Calculated properties

(001) Cr1 Si1 Ta1 surface (space group Pnma) by r2SCAN => work function 4.3 eV
(0001) Cu2 Sn1 surface (space group P6_3/mmc), a different cut by r²SCAN+rVV10 (remark: perhaps lowered by a distortion) => surface energy 0.3 J/m²
NbSe3 (niobium triselenide) (space group P2_1/m) by vdW-DF-cx => formation energy -0.7 eV per atom
Ir electrode on InP(110) with a spacer of MgS 3 planes thick by PBE => electron barrier 0.957 eV, log10 of the density of mid-gap states 12.20 per eV and cm², work of separation 1.23 J/m²
(110) Ag11 Sb1 surface (space group Cmcm) by r2SCAN => surface energy 0.8 J/m²
Ba2 O1 Pt1 (space group P6_3/mmc) by HSE06 => computed band gap 1.7 eV
B4 Cr3 W1 (space group Imm2) by r2SCAN => volume 9 Å³ per atom
RhIrGa2 (space group P4/mmm) by LDA => formation energy -0.6 eV per atom
Mn7 O12 Si1 (space group I4_1/acd) by r²SCAN+U (remark: the magnetic order is undecided) => magnetic moment 1.4 μB per atom
Ba3 O1 Pt1 (space group Pnma) by r²SCAN+rVV10 => density 7.20 g/cm³, energy above competing phases 36 meV/atom, cohesive energy 4.63 eV/atom, states at Fermi level 0.48 per eV per atom
Si: silicon with 1 C, 2 N and 1 H added, and 1 Si removed, in charge state +1, structure 63320a by r2SCAN => energy from the start -3.01 eV
cubic Laves phase SrPd2, hydrogen at an interstitial site (H_i) by r2SCAN => binding energy of one added H atom 0.20 eV, volume that one added H atom takes up 7.3 Å³, change of the cell's net moment with one H atom added 0.00 μB